Calculated properties

crystal & case & functional & remark & removal energy at the easiest site found, with any ligands taken from the surface [eV] \\
\hline
asymmetric-dimer Si$_{0.5}$Ge$_{0.5}$(100)-p(2×2) dosed from the pristine state to 3.3 adsorbed Cl per nm² & removal of one surface atom as SiCl(g), 1.23 nm^2 surface supercell & r2SCAN+rVV10 & not checked against measurements; an upper bound; one random arrangement of the alloy & 4.84 \\
rearranged form of bare C54-TiSi2(001), after adsorbing 7.7 O per nm² & removal of one surface atom as Ti(g), 1.57 nm² cell & r2SCAN+rVV10 & not checked against measurements; a rebuilt layer, which a real surface needn't reach; an upper bound & 6.98 \\
H-terminated 4H-SiC(000$\bar{1}$) (one H per top C atom) after adsorption of 2.0 O per nm² & removal of one surface atom as CO2(g), 0.98 nm^2 surface supercell & HSE06//r2SCAN+rVV10 & not checked against measurements; a rebuilt layer, which a real surface needn't reach; an upper bound; on the hexagonally stacked one of this polytype's two terraces & 5.88 \\
initially bare Ta(110), after adsorbing 9.8 O per nm² & removal of one surface atom as Ta(g), 0.92 nm² cell & RPBE//r2SCAN+rVV10 & not checked against measurements; an upper bound & 7.42 \\
Ge(111), with one H on each top Ge atom, after adsorbing 14.4 O per nm² & removal of one surface atom as GeO(g), 1.25 nm² cell & r2SCAN+rVV10 & not checked against measurements; a rebuilt layer, which a real surface needn't reach; an upper bound & 3.15 \\
clean (2×2) adatom-reconstructed Si(111) surface, with rest atoms, after uptake of 7.8 Cl atoms/nm² & removal of one surface atom as SiCl2(g), 1.53 nm^2 surface supercell & RPBE//r2SCAN+rVV10 & not checked against measurements; a rebuilt layer, which a real surface needn't reach; an upper bound & 2.44 \\
clean GaAs(110) surface after uptake of 13.3 Cl atoms/nm² & removal of one surface atom as GaCl3(g), 1.35 nm^2 surface supercell & rev-vdW-DF2//r2SCAN+rVV10 & not checked against measurements; a rebuilt layer, which a real surface needn't reach; an upper bound & 0.79 \\
rearranged form of bare monoclinic ZrO2(001), after replacing 8.4 O per nm² by 2 F each & removal of one surface atom as ZrF4(g), 1.07 nm² cell & HSE06//r2SCAN+rVV10 & not checked against measurements; a rebuilt layer, which a real surface needn't reach; an upper bound & 2.08 \\
hydroxylated α-Al2O3(1-102), with 4.1 terminal OH and 4.1 bridging OH per nm², after adsorbing 1.6 HF per nm² & removal of one surface atom as H2O(g), 1.22 nm² cell & RPBE//r2SCAN+rVV10 & not checked against measurements; an upper bound; the starting surface has a lower form & 1.21 \\
initially clean diamond(100)-(2×1) with symmetric dimers after adsorption of 19.8 Cl atoms per nm² & removal of one surface atom as CCl4(g), 1.01 nm^2 surface supercell & r2SCAN+rVV10 & not checked against measurements; a rebuilt layer, which a real surface needn't reach; an upper bound; r2SCAN+rVV10's magnetism here may be an artefact & 1.72 \\
GaN(10$\bar{1}$0) from a bare start, with 3.0 N per nm² substituted, each by 3 F & removal of one surface atom as GaF3(g), 0.99 nm^2 surface supercell & r2SCAN+rVV10 & not checked against measurements; an upper bound & 3.97 \\
AlN(10$\bar{1}$0) with one NH$_2$ on each top Al and one H on each top N, after 4.3 NH$_2$ per nm² are replaced by Br & removal of one surface atom as AlBr3(g), 0.93 nm^2 surface supercell & rev-vdW-DF2//r2SCAN+rVV10 & not checked against measurements; an upper bound & 9.55 \\
initially bare Ir(100), after adsorbing 6.8 I per nm² & removal of one surface atom as Ir(g), 1.18 nm² cell & rev-vdW-DF2//r2SCAN+rVV10 & not checked against measurements; an upper bound & 7.99 \\
GeO$_2$(110) (rutile, initially clean) + 3.7 HF(ads) per nm² & removal of one surface atom as GeF4(g), 1.07 nm^2 surface supercell & RPBE//r2SCAN+rVV10 & not checked against measurements; an upper bound; sensitive to the slab's thickness & 2.96 \\
clean ZrN(100) surface after uptake of 4.8 Br atoms/nm² & removal of one surface atom as ZrBr(g), 0.84 nm^2 surface supercell & r2SCAN+rVV10 & not checked against measurements; an upper bound & 8.33 \\
clean In$_{0.5}$Ga$_{0.5}$As(110) surface after uptake of 2.7 Cl atoms/nm² & removal of one surface atom as GaCl3(g), 1.46 nm^2 surface supercell & r2SCAN+rVV10 & not checked against measurements; a rebuilt layer, which a real surface needn't reach; an upper bound; the alloy is an ordered stand-in & 3.21 \\